DFT results

Within RPBE//rev-vdW-DF2, Cu(hfac)2 adsorbed on Al-terminated θ-CuAl2(001) (hfac: hexafluoroacetylacetonate) (remark: the same calculation in rev-vdW-DF2 missed its lab check) is found to have a binding energy to the surface (negative if bound) of -3.28 eV and a formation energy relative to Cu(s), H2O(g), CH4(g), HF(g) and H2(g) of 20.37 eV.